orthorhombic zirconium disilicide (space group Cmcm), one C atom captured by the Si monovacancy, the lowest of the inequivalent Si sites, C next to 2 Si / r²SCAN (remark: rough, from a coarse k-mesh) / relaxation volume -10.3 Å³